Simulation summary

Within DFT-PBEsol, Zn<sub>2</sub>Au<sub>9</sub>Fe (No. 123) is found to have a volume of 16.4 Å³ per atom.
PtTiZr<sub>2</sub>S<sub>8</sub> (No. 10) ([010] axis strained uniaxially by +2.4%) was studied in SevenNet-l3i5+D3(BJ) (machine-learned potential), where its volume equals 19.8 Å³ per atom.